Computed values

## V_O near the SiO2/GaN(1-100) interface, 0.7 Å into the amorphous SiO2 from interface 1, total charge +2, reaction: H in the O vacancy + H on a nearby anion → the vacancy + H2
r2SCAN + transition-state theory with a kT/h prefactor results
remark: one path at one site in one model; the H2 is bound to the site; not checked against measurements
log10 of the zero-point-corrected forward rate per second (at 125 °C): 7.2
log10 of the zero-point-corrected forward rate per second (at 400 °C): 9.7
log10 of the zero-point-corrected reverse rate per second (at 125 °C): 3.3
log10 of the zero-point-corrected reverse rate per second (at 400 °C): 7.5

## MoC (molybdenum monocarbide) in P-6m2, vacancy-assisted silicon migration, on Mo's site, paired with a vacancy of Mo
RPBE on r2SCAN geometries results
remark: not checked against measurements
solute-vacancy binding energy (positive if they attract): 0.80 eV

## BN (boron nitride) in F-43m, Be_B-V_B pair, in its lowest form at each charge
r²SCAN results
remark: the pair may not be bound; not checked against measurements
lowest principal value of the elastic dipole (positive if it expands the crystal) (charge -2, Fermi level at the valence band top): 7.1 eV
middle principal value of the elastic dipole (positive if it expands the crystal) (charge -2, Fermi level at the valence band top): 10.1 eV
highest principal value of the elastic dipole (positive if it expands the crystal) (charge -2, Fermi level at the valence band top): 17.6 eV

## lone Hf adatom at a step of Cu(100) whose edge runs along a close-packed row
transition-state theory on r2SCAN+rVV10 results
remark: this method missed its lab check on barriers; the adatom is metastable, as it's lower once it enters or rearranges the surface
rate per path of hopping along the step's foot (25 °C): 2.6e+06 s⁻¹
rate per path of hopping along the step's foot (100 °C): 3.9e+07 s⁻¹
rate per path of hopping along the step's foot (250 °C): 8.7e+08 s⁻¹
rate per path of hopping along the step's foot (400 °C): 4.8e+09 s⁻¹

## the gas-phase dissociation Co(CO)2(NO)(NMe3) → Co(CO)2(NO) + NMe3
PBE0-D3(BJ)//ωB97X-D3(BJ) results
remark: not checked against measurements
bond dissociation energy at 0 K: 1.10 eV

## reaction IrCp(CO)2* → Ir(CO)2* + (Cp)* on Ir(100)
r2SCAN+rVV10//rev-vdW-DF2 results
remark: this method puts whole depositions too far uphill; an adsorbate's ring lies on the surface, and has nearly left its metal
reaction energy (each species adsorbed separately): -0.68 eV

## non-crystalline SiBCN with 8 atom % H (represented by Si28B24N54C8H10), reaction Si-N + CH3OH → Si-OCH3 + H-N of one molecule with one Si-N bond, at one 1.79 Å bond picked as typical, with the attacked Si bonded to 4 N, and the leaving N to 3 Si at angles of 114° and 132° to the bond
rev-vdW-DF2 on r2SCAN+rVV10 geometries results
remark: the same calculation in r2SCAN+rVV10 missed its lab check on reaction energies; the glass is a bond-switching model; other bonds change too; this glass's gap and easiest reactions may be those of defects; the attacked bond doesn't fully break
reaction energy (from the free gas and the empty glass, negative if favourable): 1.73 eV

## bare wurtzite ZnO(10-10) surface, N atom (in C9H17N2Zr; bonded to 2 C and Zr, and to Zn of the surface; one of 2 alike) of the adsorbed product of the step ZrCp(NMe2)3 → Zr(C5H5)(NMe2)2* + NMe2*, coverage 0.75 per nm²
PBEsol ΔSCF on r2SCAN+rVV10 geometries results
remark: not checked against measurements; the product may have lower forms
core-level N 1s binding-energy shift (relative to N bonded to 2 C and Zr in gaseous ZrCp(NMe2)3, a mean over 3 such atoms): 0.78 eV

## amorphous HfO2 surface at a coverage of 6.7 F atoms per nm², F atom (bonded to Hf of the surface) of reacted XeF2 (split into Xe (with no bond to the surface) and 2 × F (on Hf)), coverage 0.84 per nm²
HSE06 ΔSCF on r2SCAN+rVV10 geometries results
remark: not checked against measurements; one small patch, and a learned potential made the glass; the surface is metastable, as it has a lower form; other products may be lower
core-level F 1s binding-energy shift (relative to F bonded to Xe in gaseous XeF2): -1.99 eV

## rutile titanium dioxide in P4_2/mnm, Os_Ti, charge +1, spin 3/2, about D2h symmetry, nucleus: Ti with 6 O at 1.93 to 2.00 Å, 3.59 Å from the atom with the most spin, mean of 4 alike
HSE results
remark: not checked against measurements
quadrupole coupling eQVzz/h of ⁴⁷Ti: -19.9 MHz
field-gradient asymmetry η: 0.60

## fourth transition state in the aqueous cleavage of the Si-N bond of Si(NH2)(OH)2-N(SiH3)2 (a cluster model of silicon nitride) by two HF, 3 further explicit waters, etchant at 1 mol/L, its parts already together, associative path; at this point: 3 H transfers
B3LYP-D4/C-PCM results
Si-N distance (bond to the leaving group): 1.905 Å
magnitude of the imaginary frequency: 391 cm-1

## a-InGaZnO4 (6.9 OH/nm²), band of the skeletal bend at N bonded to two C and Si (mixed with the torsion of CH3 bonded to C; skeletal bend at CH2 bonded to C and N; the 3rd highest in wavenumber of 3 such; one mode per cell) at the reacting site before the step O-SiH2(NEt2)* + H2O → O-SiH2(OH)* + HNEt2 (earlier: SiH2(NEt2)2 binds at O-H and loses NEt2 as HNEt2), 1.2 nm² cell
GGA-PBEsol results
remark: not checked against measurements; one small patch, and a learned potential made the glass
infrared intensity (per cell, field normal to the surface): 0.0 km/mol

## Al(acac)Cl adsorbed on Al/Cu-terminated θ-CuAl2(101), acac: acetylacetonate
rev-vdW-DF2 results
net Bader charge on the adsorbate: -1.05 e
work function change on adsorption (one adsorbate per 1.41 nm²): -0.09 eV
highest harmonic wavenumber of the adsorbate: 3063 cm-1

## O-covered W(110) (2×1, 0.5 ML, threefold hollows), band of the antisymmetric deformation of CH3 bonded to N (mixed with the umbrella of CH3 bonded to N; 4 modes per cell) at the reacting site after the step SiMe3(NMe2) → SiMe3* + NMe2*, 1.1 nm² cell
GGA-PBEsol results
remark: such values missed their lab check in r2SCAN+rVV10; the product may have lower forms
harmonic wavenumber (intensity-weighted mean): 1406 cm-1

## alpha-quartz SiO2 in P3221, Al on Si's site next to interstitial Cu, charge +1, C1 symmetry
r²SCAN results
mean distance from Al to 2 O neighbours (for the defect's Al): 1.684 Å
net spin moment: 1 μB

## pre-reactive complex for the protonolysis reaction SiHCl2OH + H2O → SiCl2(OH)2 + H2 in the gas phase, singlet
ωB97X-D3(BJ) results
Si-H distance (bond that the reaction breaks): 1.47 Å
Si-H Mayer bond order (bond that the reaction breaks): 0.96
H-O distance (bond that the reaction breaks): 0.97 Å
H-O Mayer bond order (bond that the reaction breaks): 0.98
Si-O distance (bond that the reaction forms): 3.39 Å
Si-O Mayer bond order (bond that the reaction forms): 0.05

## protolytic elimination of HF from WO(NH2)3F + NH3 to form WO(NH2)4 in the gas phase
transition-state theory with Eckart tunneling on ωB97M-V//ωB97X-D3(BJ) results
remark: this method missed its lab check on rates
log10 of the reaction probability per collision (100 °C, high-pressure limit): -16.8
log10 of the reaction probability per collision (200 °C, high-pressure limit): -13.5
log10 of the reaction probability per collision (300 °C, high-pressure limit): -11.7
log10 of the reaction probability per collision (400 °C, high-pressure limit): -10.5

## glassy ZrSiO4, one Ar atom, at one cell's lowest site, centred 2.42 Å from the nearest atom of the undisturbed glass, closest contact Ar to O 2.65 Å
rev-vdW-DF2 on r2SCAN+rVV10 geometries results
remark: not checked against measurements; a learned potential made the glass
solution energy (from the free gas, negative if bound): 0.62 eV

## C on Ga's site with added H near the interface of Al2O3 on cation-terminated In0.5Ga0.5As(001), 2.9 Å into the In0.5Ga0.5As from interface 1, the upper cation-terminated (001) face of In0.5Ga0.5As against Al2O3
HSE results
remark: one site in one model; includes a wider rearrangement of the stack; the defect moves or rebonds away from this site; not checked against measurements
binding energy (positive if bound) relative to a free H atom (charge 0 before and after): 3.94 eV
binding energy (positive if bound) relative to a free H atom (charge -1 before and after): 2.88 eV
binding energy (positive if bound) relative to a free H atom (Fermi level at the VBM of In0.5Ga0.5As): 3.31 eV
binding energy (positive if bound) relative to a free H atom (Fermi level at mid-gap of In0.5Ga0.5As): 3.29 eV
binding energy (positive if bound) relative to a free H atom (Fermi level at the CBM of In0.5Ga0.5As): 3.55 eV

## amorphous In-Ga oxide (In:Ga = 1:1), In atom (bonded to 5 O; 3.96 Å from the defect) at interstitial H (charge -1; as H on metal; nearest metals Ga at 1.7 Å, In at 1.9 Å, Ga at 2.9 Å, Ga at 3.0 Å and In at 3.5 Å)
r²SCAN results
remark: not checked against measurements; a learned potential made the glass; usually not the lowest form at this charge; without the cell's charged background, about 0.2 eV higher per unit of positive charge; with the core hole its sign may differ
initial-state In 1s binding-energy shift (relative to its element's mean in the defect-free film): -0.14 eV
initial-state In 1s binding-energy shift (relative to the same atom without the defect): -0.01 eV

## Ta2AlC in P6_3/mmc, vacancy-assisted nickel migration, on Al's site, paired with a vacancy of Al
RPBE on r2SCAN geometries results
remark: the same calculation in r2SCAN missed its lab check; a lower path may be missing; diffusion in real samples may be far faster
activation energy of diffusion with equilibrium vacancies (against bulk Al): 3.48 eV

## a single Si adatom on diamond(111), with one H on each top C atom
rev-vdW-DF2 results
remark: the same calculation in r2SCAN+rVV10 missed its lab check on barriers
hopping diffusion barrier in the easiest direction: 0.067 eV

## non-crystalline In–Ga–Zn oxide with [In]:[Ga]:[Zn] = 1:1:2, O atom (neighbours Ga at 1.91 Å (which has 4 O), Ga at 1.98 Å (4 O), In at 2.19 Å (5 O), In at 2.26 Å (6 O); 2.0 Å from the defect) at an O vacancy (charge +2; the missing O was bonded to 1 In and 2 Ga; nearest metals Ga at 1.8 Å, In at 2.4 Å, Ga at 2.7 Å, Ga at 3.2 Å and In at 3.6 Å)
r2SCAN with half a core hole results
remark: such values missed their lab check; a learned potential made the glass
shift of the onset of the O K-edge absorption (relative to the same atom without the defect): 0.04 eV
shift of the centroid of the O K-edge absorption (relative to the same atom without the defect): -0.05 eV

## otherwise adsorbate-free Si(001)(2×1) whose topmost atomic layer is Ge, reaction SiHCl* → SiCl* + H* (decomposition of an adsorbed fragment; the group's H moves to a surface Ge atom that is two bonds from its site) bridging the two atoms of one dimer (Ge and Ge), 2.36 nm² cell
transition-state theory on r2SCAN+rVV10 results
remark: this method missed its lab check on barriers
log10 of the rate constant of crossing the barrier in s⁻¹ (400 °C): 5.0
log10 of the rate constant of crossing the barrier in s⁻¹ (600 °C): 6.9
log10 of the rate constant of crossing the barrier in s⁻¹ (800 °C): 8.0
log10 of the rate constant of crossing the barrier in s⁻¹ (1000 °C): 8.8

## cubic scandium oxide, Ni_i
HSE results
remark: a lower state may be missing; less sure for a partly filled d or f shell; the host's gap may be too narrow; this method missed its lab check
transition level above valence band (+2/+1): 3.24 eV
transition level below conduction band (+2/+1): 2.48 eV
transition level above valence band (+1/0): 4.30 eV
transition level below conduction band (+1/0): 1.41 eV

## second intermediate in the aqueous cleavage of the Si-O bond of Si(OH)2-O in the ring Si(OH)2O(SiH2O)3 (a cluster model of SiO2) by HF, 3 further explicit waters, etchant at 1 mol/L, associative path; at this point: adduct
B3LYP-D4/C-PCM results
Si-O distance (bond to the leaving group): 1.686 Å
angle between the new bond and the bond to the leaving group: 89 degrees

## the reaction RhCl3* → RhCl2* + Cl* on Al/Rh-terminated RhAl(110) precovered with 7.9 CH3 per nm², 1.01 nm² cell
RPBE//rev-vdW-DF2 results
remark: any barrier to entering the layer is left out
energy of the transition state relative to the gas-phase reactant: 0.95 eV

## reaction Ru(Me-amd)2(CO)2* → Ru(Me-amd)2(CO)* + CO* on Ru(10-15) precovered with 10.6 B per nm², 1.69 nm² cell, Me-amd: N,N'-dimethylacetamidinate
optB88-vdW//rev-vdW-DF2 results
remark: the same calculation in rev-vdW-DF2 missed its lab check on clean surfaces' barriers; the surface itself rearranges; a bond is so stretched that an adsorbate may be little more than its pieces; the barrier may be far too high, as the path may not begin at the reactant's lowest pose; the saddle has no imaginary mode on a rigid slab; the search may have missed a lower arrangement of the layer
activation barrier from the adsorbed reactant: 0.42 eV

## theta-alumina, Mg_Al-Mg_Al pair, charge 0, spin 1, on the Al site with 6 O at a mean 1.93 Å and the Al site with 6 O at a mean 1.93 Å, about Ci symmetry, nucleus: Mg with 6 O at 1.96 to 2.13 Å, part of the defect, 2.13 Å from the atom with the most spin, mean of 2 alike
DD-PBE0 on HSE06 geometries results
remark: the sign means little, as η is near 1
quadrupole coupling eQVzz/h of ²⁵Mg: 8.97 MHz

## reaction cyclo[CCHCHCHCH]* → CHCHCHCHC* on Al/Cu-terminated η2-CuAl(001) (axes b < c < a)
harmonic transition-state theory on optB88-vdW//rev-vdW-DF2 results
remark: the same calculation in rev-vdW-DF2 missed its lab check on barriers
log10 of the forward rate constant in s⁻¹ (200 °C): -12.8
log10 of the forward rate constant in s⁻¹ (300 °C): -8.4
log10 of the forward rate constant in s⁻¹ (400 °C): -5.3
log10 of the backward rate constant in s⁻¹ (300 °C): -0.4

## non-crystalline In–Ga–Zn oxide with [In]:[Ga]:[Zn] = 2:1:1, In atom (neighbours O at 2.06, 2.15, 2.21 and 2.27 Å; H at 2.25 Å; nearest metal In at 3.03 Å; 2.02 Å from the defect) with the most spin in its sphere at an O vacancy holding one H (charge 0; as H on metal; the missing O was bonded to 3 In and 1 Zn; nearest metals In at 2.0 Å, In at 2.1 Å, In at 2.4 Å, Zn at 2.5 Å and Zn at 3.5 Å)
LAK on r2SCAN geometries results
remark: not checked against measurements; a learned potential made the glass; it may ionize in a larger cell; the isotropic part lacks core polarization; this form is never the stable one in HSE06
isotropic ¹¹⁵In hyperfine coupling: 2380 MHz
principal ¹¹⁵In hyperfine value (smallest in size): 2309 MHz
principal ¹¹⁵In hyperfine value (middle in size): 2313 MHz
principal ¹¹⁵In hyperfine value (largest in size): 2517 MHz

## one O atom on free-standing monolayer 1H-MoS2 lacking two S atoms, one from each face and as near each other as possible, where it lands
HSE06-D3(BJ) on r2SCAN+rVV10 geometries results
calculated gap between the filled and empty levels at Γ (in a periodic sheet of 79 atoms): 1.77 eV